Simulation summary

MgZnO2 (space group Pmc21), Sb on Mg's site, an ordered alloy; r²SCAN with HSE06 band edges (remark: a further charge may be stable); highest stable charge q 3 e; lowest stable defect charge state 1 e
rhombohedral InGaZnO4 (R3m) with Lu substituting for 11.1% of the Ga (1.4×10²¹ dopants per cm³), host crystal with unmixed Ga and Zn layers at its undoped r2SCAN lattice constants, regularly spaced neutral dopants, without spin-orbit effects; HSE06 on r²SCAN geometries (remark: not checked against measurements); zone-folding-corrected conduction-band group velocity relative to the undoped band's, at the Fermi level that one electron per dopant would give 1; unfolded conduction band (CB) weight at the Fermi level for an electron density equal to the dopant density 97 %; Lu character of the conduction band at the Fermi level corresponding to one electron per dopant 1.1 %; percentage contribution of the replaced atom to the undoped conduction band, at the level it would fill to if each dopant gave one electron 1.8 %
O interstitial near the interface between HfO2/SiO2 and Si0.75Ge0.25(001) strained to Si, 6.6 Å into the Si0.75Ge0.25 from interface 4, the lower (001) face of Si0.75Ge0.25 against SiO2, bonded to 2 Si at charge 0, Fermi level at the VBM of Si0.75Ge0.25, against O2 molecules; hybrid DFT (HSE06) (remark: one site in one model; not converged with the cell's size; not checked against measurements); E_form(q = 0) -2.83 eV
reaction Cl2* → 2 Cl* on Si-terminated C49-TiSi2(021) (axes a < c < b); harmonic transition-state theory on RPBE//rev-vdW-DF2 (remark: no saddle, as the path falls straight to the products; a reactant or product has no intact minimum); log10(k_rev/s⁻¹) at 300 °C, per site at unit coverages -20.9
monoclinic HfO2, Zr-for-Hf substitution next to a W-for-Hf substitution, charge +1, spin 1/2, about C1 symmetry, nucleus: Hf with 7 O at 2.04 to 2.23 Å, 3.42 Å from the atom with the most spin; PBEsol on HSE06 geometries; Voronoi spin population of the atom 0.009 electrons
diamond-cubic Ge, Si on a lattice site next to C on a lattice site, at the measured lattice, charge 0, C3v symmetry, local vibrational mode: the 2nd highest of 4, 2-fold degenerate; hybrid DFT (HSE06); vibrational wavenumber in the harmonic approximation using a cell with 64 sites and a single k point 529 cm^-1
bare anatase TiO2(101), surface O atom (bonded to 2 Ti, and to Al of the adsorbate; level with the adsorbate-free surface's top heavy atom) beside intact adsorbed AlEt3, coverage 0.86 per nm²; r²SCAN ΔSCF on r²SCAN+rVV10 geometries (remark: its lab check passed, but had no case like this; at best metastable, as a reacted form is lower); O 1s binding energy (referenced to the vacuum level of the adsorbate-free surface, calibrated to one measured line) 535.87 eV; O 1s BE shift from the substrate signal 0.29 eV; initial-state term of ΔE_B(O 1s) relative to the substrate line -0.10 eV; relaxation contribution to the O 1s chemical shift with respect to the substrate peak 0.39 eV
reaction Ti(CH3)2Cp2* + H* → Ti(CH3)Cp2* + CH4* on Si/Ti-terminated Ti5Si3(0001); harmonic transition-state theory on rev-vdW-DF2 (remark: this method missed its lab check on barriers; the program warned about an electronic state; an adsorbate's ring lies on the surface, and has nearly left its metal); log10(k_rev/s⁻¹) at 300 °C, per site at unit coverages -19.8